Simulation summary

Formula	Space group	Case	Functional	Magnetization M [Bohr magnetons per atom]
Fe3PbGe2	P6/mmm	-	v2-sregTM	0.9
Pt4NiCu4	I4/mmm	(001) surface, 5.5 Å film	r2SCAN	0.2
Fe10CoPd	C2/m	-	r2SCAN	2.5
Pd7Ni5	C2/m	-	PBEsol	0.5
BaMoFeP2	I-4m2, #119	(100) slab, 7.7 Å thick	PBEsol	0.3
TaCrN	P31m, #157	(10-10) slab, 8.7 Å thick	PBEsol	0.1
orthorhombic Co2Si	-	(110) slab, 5.8 Å thick	r2SCAN	0.9
scheelite-type KRuO4	-	(001) slab, 12.6 Å thick	HSE06	0.2